Calculated properties

1. gas-phase dissociative electron attachment e⁻ + MoCp(allyl) → Mo(allyl) + Cp⁻: B2GP-PLYP-D3(BJ)//ωB97X-D3(BJ) (remark: not checked against measurements; a ground state's spin is unsure) 0 K thermochemical threshold energy 2.55 eV
2. 2H-molybdenum disulfide [P6_3/mmc], Ta_i: HSE (remark: a lower state may be missing; a charge may not be stable; a further charge may be stable; this method missed its lab check) highest stable charge q 3 e
3. BF3 on Ir(111) precovered with 0.25 ML O in fcc sites, (2×2) cell, adsorbed without dissociation, 0.98/nm²: r2SCAN+rVV10 (remark: a bond of the surface opens) net atoms-in-molecules (Bader) charge on the adsorbate 0.05 e, change in work function on adsorption (ΔΦ) 0.96 eV
4. α-BaAl2Ge2, r²SCAN geometry, b < a < c setting: LAK + Boltzmann transport with a constant mean free path (remark: not checked against measurements; its Fermi surface is small, so slight doping could change this greatly) orbital magnetoresistance with the field perpendicular to the current (three-axis average, field × mean free path = 100 T nm) 5.5 %, orbital magnetoresistance with the field perpendicular to the current (three-axis average, field × mean free path = 1000 T nm) 290 %, longitudinal Lorentz-force magnetoresistance Δρ/ρ0 (three-axis mean, B × mean free path = 100 T nm) 0.49 %, longitudinal Lorentz-force magnetoresistance Δρ/ρ0 (three-axis mean, B × mean free path = 1000 T nm) 3.6 %
5. bulk monoclinic (P21/c) ZrO2, clamped to the polar phase's lattice in its (001) plane, twofold axis a along the polar phase's long axis: PBEsol on r2SCAN+rVV10 geometries (remark: not checked against measurements) energy relative to the polar phase at that lattice -46 meV per formula unit
6. (0001)-oriented α-Al2O3 with a hydroxylated surface (15.3 bridging OH sites/nm²), band of the symmetric Si-C stretch of CH3 bonded to Si (mixed with the skeletal bend at Al bonded to six O; one mode per cell) at the reacting site after the step O-H* + SiMe3Cl → O-SiMe3* + HCl, 1.4 nm² per periodic cell: HSE06-D3(BJ) (remark: not checked against measurements; the product may have lower forms; less sure, as it couples to atoms that were held) infrared intensity per cell for polarization perpendicular to the surface 29 km/mol
7. cubic Li2PdGa [F-43m], orientation-averaged, single crystal, diffuse surface scattering (p = 0): r2SCAN + spin-orbit coupling + a Boltzmann size-effect model (remark: not checked against measurements; its bulk resistivity comes from a calculation that missed its lab check) line resistivity at 295 K (5 nm CD, aspect ratio 1) 24.7 μΩ cm, line resistivity at 295 K (10 nm CD, aspect ratio 1) 16.6 μΩ cm, line resistivity at 295 K (20 nm CD, aspect ratio 1) 12.5 μΩ cm, line resistivity at 295 K (50 nm CD, aspect ratio 1) 10.1 μΩ cm
8. SnO2 (P42/mnm) with H on 1.04% of the O sites (5.7×10²⁰ cm⁻³), periodic array of neutral dopants, at the undoped r2SCAN lattice, no spin-orbit coupling: TASK on r2SCAN geometries (remark: not checked against measurements) M_rms·V_cell for dopant scattering of electrons (q = 0.57 Å⁻¹, states 1.07 eV from Ec) 220 eV Å³
9. ZnMe2 adsorbed on hydroxylated wurtzite ZnO(0001), with 5.6 bridging OH per nm², adsorbed without dissociation, 0.92/nm²: r2SCAN+rVV10 (remark: not checked against measurements; the slab has an unscreened polarization field; at best metastable, as a reacted form is lower in r2SCAN+rVV10; a bond of the surface opens) electronic adsorption energy ΔE_ads, exothermic negative -1.11 eV
10. low-density amorphous InGaZnO4 (5.24 g/cm³), Zn atom (bonded to 4 O; 3.88 Å from the defect) at interstitial H (charge -1; as a hydroxyl; nearest metals Zn at 2.4 Å, In at 2.6 Å, In at 3.0 Å, Ga at 3.2 Å and Ga at 3.2 Å): HSE06 on r2SCAN geometries (remark: such values missed their lab check; a learned potential made the glass; metals trap two of the electrons, and in HSE06 such forms are almost never as stable as charge +1; includes a lasting rearrangement of the glass) nuclear quadrupole coupling constant C_Q of ⁶⁷Zn -11.4 MHz
11. HCl over a complete fcc-hollow H adlayer on Ru(0001), adsorbed without dissociation, 0.99/nm²: r2SCAN+rVV10 smallest interatomic distance between non-bonded adsorbate H and surface Ru atoms 3.08 Å, maximum adsorption-induced Cl–H bond length change 0.009 Å
12. quartz (silica) [P3_221], Al_Si, charge 0, spin 1/2, about C1 symmetry, nucleus: O with 1 Si at 1.67 Å and 1 Al at 1.83 Å, with the most spin: r2SCAN on HSE06 geometries (remark: HSE06, which gave the structure, may spread the hole too far) ¹⁷O quadrupolar coupling constant CQ -8.22 MHz, net spin within the atom's Voronoi cell 0.553 electrons
13. Si0.5Ge0.5(100)-(2×1) with its dimer atoms each bearing one H, etch step (*Ge)2(*SiH)GeH + I(g) → (*Ge)2(*SiH)Ge• + HI(g) (I• taking H), 1.22 nm² slab cell: r2SCAN+rVV10 (remark: this method missed its lab check on barriers; a barrierless path may exist; a lower path may exist; no saddle was found; one random arrangement of the alloy; semilocal DFT tends to lower or remove radicals' barriers) activation energy from the adsorbed state 0.41 eV
14. substrate-free HfO2 film 8 cation layers thick, cut parallel to the (110) plane of the monoclinic P21/c crystal, each surface carrying 2 added H2O per 38 Å²: r2SCAN on r2SCAN+rVV10 geometries (remark: not checked against measurements; sensitive to the arrangement of H) size of the vacuum-level shift from one face to the other 0.01 eV
15. rutile TiO2 with 1 In for Ti and 1 interstitial Li in 8 formula units, lowest arrangement found, stress-free, space group P1: HSE06 on r2SCAN+rVV10 geometries (remark: not checked against measurements) theoretical band gap 3.80 eV
16. the gas-phase dissociation Ge(OEt)3⁻ → Ge(OEt)2 + OEt⁻: ωB97M-V//ωB97X-D3(BJ) (remark: not checked against measurements) dissociation energy at 0 K 2.51 eV
17. the aqueous cleavage of the Si-Si bond of SiH(GeH3)2-SiH3 (a cluster model of SiGe) by HF2⁻, 3 further explicit waters, etchant at 1 mol/L, associative path: r2SCAN-D4/SMD//B3LYP-D4 (remark: this method missed its lab check) ΔGRC relative to isolated reactants (T = 25 °C) 27.4 kJ/mol, relative Gibbs free energy of TS1 (Si-F bond forming and 2 H transfers, 25 °C, separated reactants set to zero) 67.5 kJ/mol, free energy of intermediate 1 (adduct) at 25 °C with respect to the separated reactants 58.3 kJ/mol, G_rel of intermediate 2 after bond scission and attachment of a new group to the center (25 °C, reference: separated reactants) 113.9 kJ/mol, ΔG(TS3, 2 H transfers) vs. separated reactants at 25 °C 114.0 kJ/mol, Gibbs energy ΔG of the post-reactive complex relative to the reactants at infinite separation (25 °C) -34.0 kJ/mol
18. clean CoSi2(111) surface with Si–Co–Si trilayer termination, C atom (bonded to H and 2 C; one of 2 alike) of intact adsorbed pyrrole, surface coverage 0.91 nm⁻²: r2SCAN+rVV10 carbon–hydrogen bond length 1.08 Å, length of the shortest carbon–carbon bond 1.38 Å, d_max(C–C) 1.40 Å, z coordinate relative to the highest non-hydrogen atom of the slab without adsorbate 3.2 Å
19. amorphous indium gallium zinc oxide with an atomic ratio of In:Ga:Zn = 2:1:1, O atom (bonded to 2 In and 1 Ga; 1.69 Å from the defect) at interstitial H (charge -1; as a hydroxyl; nearest metals Zn at 2.5 Å, Zn at 2.6 Å, In at 2.6 Å, In at 2.8 Å and Ga at 2.8 Å): r²SCAN (remark: such values missed their lab check; a learned potential made the glass; metals trap two of the electrons, and in HSE06 such forms are almost never as stable as charge +1; includes a lasting rearrangement of the glass) ¹⁷O QCC (C_Q) 2.61 MHz, asymmetry parameter of the nuclear quadrupole interaction 0.59
20. BH3 adsorbed on Mo(111): detailed balance with unit sticking on optB88-vdW//rev-vdW-DF2 (remark: the same calculation in rev-vdW-DF2 missed its lab check on binding energies) log10 of the desorption rate constant in s⁻¹ at 200 °C -11.3, log10 of the desorption rate constant in s⁻¹ at 300 °C -6.4, log10 of the desorption rate constant in s⁻¹ at 400 °C -3.0
21. amorphous In-Ga oxide (In:Ga = 1:5), Ga atom (bonded to 4 O and 1 H; to 5 O without the defect; 2.03 Å from the defect) at an O vacancy holding two H (charge +2; as one H on metal and a hydroxyl; the missing O was bonded to 1 In and 3 Ga; nearest metals Ga at 1.9 Å, Ga at 2.2 Å, Ga at 2.3 Å, In at 2.5 Å and Ga at 3.6 Å): LAK on r2SCAN geometries (remark: such values missed their lab check; a learned potential made the glass) ⁷¹Ga quadrupole coupling constant (C_Q) 18.9 MHz
22. P42/nmc-phase Hf0.5Zr0.5O2 whose cation sites are 12.5% Gd and whose O sites are 3.12% vacant, the vacancies compensating the dopant, in-plane cell vectors of the polar phase's (001) plane scaled by -2% biaxial strain, own orientation of lowest energy, one special quasi-random Hf14Zr14Gd4O62 cell: r²SCAN (remark: not checked against measurements; the tetragonal cell is distorted, and is tetragonal only on average; nearer to cubic than to tetragonal; 4f levels left out) theoretical band gap (counting any defect levels) 4.35 eV
23. the Σ21 (541)[-111] symmetric tilt grain boundary in fcc Rh: RPBE (remark: the same calculation in r2SCAN missed its lab check; a lower structure may exist) interfacial energy of the grain boundary 1.377 J m⁻²
24. CNH2* → CNH* + H* on the Al-terminated Al3Ti(110) surface: harmonic transition-state theory on RPBE//rev-vdW-DF2 log₁₀ of the forward rate constant kf (s⁻¹) at 200 °C 2.9, log₁₀ of the forward rate constant kf (s⁻¹) at 300 °C 4.7, log₁₀ of the forward rate constant kf (s⁻¹) at 400 °C 6.0, 300 °C reverse rate constant per site at unit coverages, log10(k/s⁻¹) 5.1
25. a-Si3N4 (NH2 areal density = 4.3 nm⁻², NH areal density = 4.3 nm⁻²), etch step (*N)2SiF2 + H2O(g) → (*N)SiF2(OH) + *NH (H2O breaking the Si-N back bond; once the site has reacted with 1 HF; the site also has a dative bond to *NH), at the Si that starts bonded to F at 1.64, F at 1.68, N at 1.86, N at 1.96 and N at 1.97 Å, whose 1.96 Å bond breaks, 1.16 nm² cell: r2SCAN+rVV10 (remark: one patch of a glass that a learned potential made; one site of one small amorphous model; the saddle covers only a later part of the step; the surface is metastable, as it has a lower form) change in surface-normal dipole per cell at the TS vs. the pre-reaction surface (outward positive) 0.16 e Å, Hirshfeld charge on the reacting N atom at the transition state -0.37 e, Hirshfeld charge on the reacting Si atom at the transition state 0.57 e, Hirshfeld charge on the reacting O atom at the transition state -0.22 e, Hirshfeld charge on the reacting H atom at the transition state 0.09 e
26. bixbyite indium oxide [Ia-3], Va_O, total magnetic moment 0 μB for q = +2 and 1 μB for q = +1: HSE (remark: from an extrapolated curve; such values missed their lab check) Franck–Condon relaxation energy in charge state +1 after a vertical transition from charge state +2 0.43 eV, Huang–Rhys factor on the q = +1 potential energy surface, starting from the q = +2 structure 17
27. silicon (100) surface in the 2×1 reconstruction with one hydrogen atom bonded to each dimer atom, N atom (in C4H13N2Si; bonded to 2 C and Si; one of 2 alike) of the adsorbed product of the step Si-H* + SiH(NMe2)3 → Si-SiH(NMe2)2* + HNMe2, surface coverage 0.85 nm⁻²: HSE06 ΔSCF on r2SCAN+rVV10 geometries (remark: not checked against measurements; the product may have lower forms) ΔBE(N 1s) vs. N bonded to 2 C and Si in SiH(NMe2)3(g) -0.90 eV
28. 4H-silicon carbide, Hf_C, 4H structure, Hf relaxed to an interstitial-like position next to the vacant hexagonal carbon site, defect charge +2, 1×10²⁰ defects per cm³, excluding scattering by free carriers: HSE06 (partly with r2SCAN force constants) + T-matrix and Boltzmann transport (remark: the same calculation in r2SCAN missed its lab check on dopants that give free carriers; from a small supercell, whose images affect the defect strongly) mean phonon-defect scattering rate at 2 THz (mass perturbation only) 3.9 ns⁻¹, mean phonon-defect scattering rate at 3 THz (mass perturbation only) 46 ns⁻¹, mean phonon-defect scattering rate at 4 THz (mass perturbation only) 610 ns⁻¹, mean phonon-defect scattering rate at 6 THz (mass perturbation only) 140 ns⁻¹, mean phonon-defect scattering rate at 8 THz (mass perturbation only) 65 ns⁻¹, mean phonon-defect scattering rate at 12 THz (mass perturbation only) 79 ns⁻¹
29. Al-terminated θ-CuAl2(110) / CsCl-type IrAl(110) junction, bottom-to-top order, 5:8 surface-cell match, maximum strain 0.1%, 22° twist between close-packed rows of successive crystals: LAK + Landauer transport (remark: the same calculation in r2SCAN missed its lab check on sharp joins of pure metals; an idealized interface; may not be converged; a lower structure may exist) specific resistance (resistance × area) 6.58 fΩ m², average electron reflection probability R from the lower CuAl2 side 87.3 %, R̄ (incident from the upper IrAl) 60.0 %, specific Landauer conductance (per unit area) 0.1119 ×10¹⁵ S/m²
30. amorphous indium gallium zinc oxide with an atomic ratio of In:Ga:Zn = 5:1:3, O atom (bonded to 3 In and 1 Zn; 2.67 Å from the defect) at an O vacancy holding one H (charge -1; as H on metal; the missing O was bonded to 2 In, 1 Ga and 1 Zn; nearest metals Ga at 2.0 Å, In at 2.2 Å, In at 2.2 Å, Zn at 2.3 Å and In at 3.4 Å): r²SCAN (remark: such values missed their lab check; a learned potential made the glass; it may ionize in a larger cell; metals trap two of the electrons, and in HSE06 such forms are almost never as stable as charge +1) ¹⁷O QCC (C_Q) -3.43 MHz, asymmetry parameter of the nuclear quadrupole interaction 0.68
31. SiH2Cl2* dissociation into SiH2Cl* and Cl* on Si-terminated NbSi2(10-12) with 5.2 preadsorbed I atoms per nm², slab cell with a surface area of 1.53 nm²: rev-vdW-DF2 (remark: not checked against measurements; the surface itself rearranges) surface reaction energy ΔE, each adsorbate in its own cell -0.58 eV
32. clean (110) face of GaSb, reaction P (adatom) + Sb (top layer) → P (top layer) + Sb (adatom) (an adatom's exchange into the top layer), in-plane supercell area 1.58 nm²: transition-state theory on HSE06-D3(BJ)//r2SCAN+rVV10 (remark: not checked against measurements; a lower path may exist) log10 k (k in s⁻¹) at 400 °C 8.8, log10 k (k in s⁻¹) at 550 °C 9.5, log10 k (k in s⁻¹) at 700 °C 10.0